Computed values

transition-state theory on optB88-vdW//r²SCAN+rVV10 gives the reaction [C6H6N]* + Mo(CO)6 → [C6H6N]Mo(CO)5* + CO at a full inhibitor layer of aniline (bound by aniline + OH* → C6H6N* + H2O; 4.5 per nm²), less one molecule per cell, on amorphous Al2O3 with 7.2 OH per nm² (1.11 nm² cell, gas at 10 Pa) (remark: not checked against measurements; one patch of a glass that a learned potential made; the slab has a lower form; with estimated vibrations) a log10(net TOF / s⁻¹) at 150 °C, without competing reactions of -14.1, a log10(net TOF / s⁻¹) at 250 °C, without competing reactions of -11.4 and a log10(net TOF / s⁻¹) at 350 °C, without competing reactions of -9.6.

transition-state theory on rev-vdW-DF2//r²SCAN+rVV10 gives the reaction [C6H3N3]H* + RuO4 → [C6H3N3]ORuO2(OH)* at a full inhibitor layer of benzotriazole (bound by benzotriazole → C6H4N3* + ½ H2; 5.0 per nm²) on bare TiN(100) (1.78 nm² cell, gas at 10 Pa) (remark: not checked against measurements; from a constrained structure, not a true saddle; the adsorbed precursor is ionized, so this holds only at about one per cell; the true top may be higher; with estimated vibrations) a log10(net TOF / s⁻¹) at 150 °C, without competing reactions of -1.6, a log10(net TOF / s⁻¹) at 250 °C, without competing reactions of -1.5 and a log10(net TOF / s⁻¹) at 350 °C, without competing reactions of -3.0.